Calculated properties

Within GFN1-xTB (tight binding), a neutral Se vacancy (site 2 of 7) in TaW3SSe7 (Cm) (24-atom cell) (remark: doubtful: the cells may differ in a second way, such as a distortion that only some of them made, so their differences needn't come from the stated change) is found to have a DOS near EF (about ±0.4 eV) of 0.103 states/eV per atom.
Ir2La2Pt4Zn (C2/m, No. 12) was studied in DFT (r2SCAN), where its volumetric mass density equals 14.82 g/cm3, its average nearest-neighbour interatomic distance equals 2.674 Å, its lattice parameter a equals 9.750 Å, its b lattice parameter equals 5.621 Å, its lattice parameter c equals 6.171 Å and its conventional-cell β equals 92.51 deg.
Within hybrid DFT (HSE06), ErSe2Tl (R-3m, No. 166) (remark: doubtful) is found to have a theoretical band gap Eg of 1.41 eV.
Within SevenNet-l3i5 (machine-learned potential), Zn2Lu2AlGaSe2Te6 (P1) is found to have a GH of 11.96 GPa, a Young's modulus E in the Hill approximation of 31.23 GPa, a maximum phonon frequency at Γ (simulation cell) of 309.8 cm-1, a ΔH_mix relative to ZnLuAlSeTe3 (P1) and ZnLuGaSeTe3 (P1) of 0.023 meV atom⁻¹, a Voigt-Reuss-Hill Poisson ratio ν_VRH of 0.305 and a longitudinal wave velocity of the polycrystalline aggregate of 2.817 km s⁻¹.
Within rVV10, MnPSe4 (C2/m, No. 12) is found to have a V/N of 21.8 Å3/atom.
The (110) facet of CrW3 (Fm-3m, No. 225) (8.7 Å film) was studied in DFT-LDA (remark: doubtful), where its DOS near EF (about ±0.2 eV) equals 0.937 states/eV per atom.
The neutral point defect V_Na in F3HgNa (R3c, No. 161) (40-atom cell, from the pure elements) was studied in MACE-MPA-0 (machine-learned potential), where its formation energy equals 4.75 eV.
Within hybrid DFT (HSE06), As4La2NiRh3 (P-4m2, No. 115) is found to have a DOS near EF (about ±0.4 eV) of 0.449 states/eV per atom.
Within r2SCAN+SOC, Cu4RhSc (F-43m, No. 216) is found to have a DOS near EF (about ±0.4 eV) of 0.601 states/eV per atom.
A neutral Se vacancy (site 4 of 8) in a sheet of Zr2TaSnSe8 (36-atom cell, from the pure elements) was studied in PET-OMAD-S (machine-learned potential), where its formation energy equals 2.22 eV.
The point defect Hf_Ca (site 2 of 3) in AuCa5Si2 (Fmmm, No. 69) (1 in 20) was studied in DFT (PBEsol), where its DOS near EF (about ±0.4 eV) equals 0.584 states/eV per atom.
Hf2MnRh (P4/mmm, No. 123) was studied in DFT (r2SCAN) (remark: without LO-TO splitting), where its top zone-centre optical mode equals 262 cm-1.
Al3As4Ga2P (Imm2, No. 44) was studied in r2SCAN+SOC (remark: doubtful: it includes the strain energy of another functional's geometry), where its formation energy from the elements equals -0.57 eV atom⁻¹.
The point defect Co_Ni in BiNiTe (Pmn21, No. 31) (1 in 8) was studied in DFT (PBEsol), where its DOS near EF (about ±0.4 eV) equals 0.539 states/eV per atom.
The (100) facet of BaGa3Pt (I4mm, No. 107) (6.7 Å film) was studied in r2SCAN+D3(BJ)+SOC, where its DOS near EF (about ±0.2 eV) equals 0.604 states/eV per atom.
The point defect Te_As (6-fold site) in As2Se3 (C2/m, No. 12) (1 in 12) was studied in SevenNet-l3i5 (machine-learned potential) (remark: doubtful: it includes the strain energy of another functional's geometry), where its substitution energy E_sub equals 0.52 eV.
The point defect Re_Fe in CuAl2-type FeSn2 (1 in 8) was studied in PBEsol+DMFT (remark: not the ground state), where its largest persistent d-electron local moment in the paramagnet equals 1.899 μB and its largest unscreened (instantaneous) d-shell local moment equals 2.334 μB.
Within hybrid DFT (HSE06), the (110) facet of CoCuNi (P4mm, No. 99) (3.5 Å film) is found to have a DOS near EF (about ±0.2 eV) of 0.148 states/eV per atom, a spin polarization P close to the Fermi level of 44.30 % and a maximum atom-resolved spin moment of 2.310 μB.
Within DFT-LDA, the (110) facet of NbW4 (C2/m, No. 12) (12.7 Å film) (remark: doubtful: it includes the strain energy of another functional's geometry) is found to have a surface formation energy of 3.81 J m-2.
LaLu2NbO7 (Cmcm, No. 63) was studied in SevenNet-0 (machine-learned potential), where its GH equals 72.11 GPa, its Young's modulus E in the Hill approximation equals 183.1 GPa, its maximum phonon frequency at Γ (simulation cell) equals 806.7 cm-1, its Voigt-Reuss-Hill Poisson ratio ν_VRH equals 0.269, its longitudinal wave velocity of the polycrystalline aggregate equals 5.410 km s⁻¹ and its polycrystalline transverse sound velocity equals 3.040 km s⁻¹.
A 2D sheet of HfS2SnTe2 (P2/m, No. 10) (1 layer) was studied in LDA+SOC, where its DOS near EF (about ±0.2 eV) equals 0.175 states/eV per atom.
Within r2SCAN+D3(BJ), the neutral point defect S_Se (site 2 of 6) in GeS2Se6Sn3 (P3m1, No. 156) (36-atom cell) is found to have a theoretical max. energy gap near EF of 0.316 eV and a theoretical E_LUMO − E_HOMO of 0.316 eV.
The (001) facet of TaV5W6 (Immm, No. 71) (19.6 Å film) was studied in DFT (PBEsol), where its work function φ equals 4.86 eV.
Within hybrid DFT (HSE06), the point defect Zr_W (next to 4 Ag, 4 Al and 4 Cu) in Ag2Al3CuW2 (P4mm, No. 99) (1 in 8) is found to have a DOS near EF (about ±0.4 eV) of 0.431 states/eV per atom.